Computed values

copper (Cu) (Fm-3m), Co-S complex formed by replacing two Cu atoms with one Co and one S, 108 atoms in the defect-free supercell by DFT (r2SCAN) (remark: not checked against measurements; a lower filling of the d orbitals may be missing; only an order of magnitude, with no vibrational entropy) => log₁₀ K_pair at 100 °C (dilute-limit equilibrium ratio of pair concentration to the product of isolated-solute concentrations, all per host atom) 1.8, log₁₀ K_pair at 400 °C (dilute-limit equilibrium ratio of pair concentration to the product of isolated-solute concentrations, all per host atom) 1.7
elemental ruthenium (Ru) (P63/mmc), B_i-H_i defect pair, 96 atoms in the defect-free supercell by PBEsol on rescaled r2SCAN geometries (remark: not checked against measurements; only an order of magnitude, with no vibrational entropy) => log₁₀ K_pair at 100 °C (dilute-limit equilibrium ratio of pair concentration to the product of isolated-solute concentrations, all per host atom) 0.6, log₁₀ K_pair at 400 °C (dilute-limit equilibrium ratio of pair concentration to the product of isolated-solute concentrations, all per host atom) 0.5